Computed values

crystal & space group & functional & enthalpy of formation [eV/atom] & experiment \\
\hline
sodium tricyanomethanide (NaC₄N₃) & R3̄c & r²SCAN & 0.14 & - \\
W₂Be₃B & P6₃/mmc & GGA-PBE & -0.22 & - \\
SrTiN₂ & P4/nmm & r²SCAN & -1.61 & - \\
Cu₂TiSn & Fm3̄m & r²SCAN & -0.06 & - \\
SrAlBO₄ & P2₁/c & r²SCAN & -3.08 & - \\
EuAgSb & P6₃/mmc & r²SCAN & -0.85 & - \\
MoReOsAl & F4̄3m & r²SCAN & -0.19 & - \\
Mn₃CrO₆ & Ia3̄ & PBE0 & -2.05 & - \\
Li2Cu3S3 & P-6m2 & r²SCAN & -0.57 & - \\
gallium phosphite (Ga₂(HPO₃)₃) & P1 & GGA-PBE & -1.64 & - \\
N₃S₄Cl & Cmcm & r²SCAN & 0.36 & - \\
BOF & P63 & r²SCAN & -2.69 & B3O3F3 (phase not stated): formation enthalpy = -2454 kJ/mol (298.15 K, solution calorimetry) \\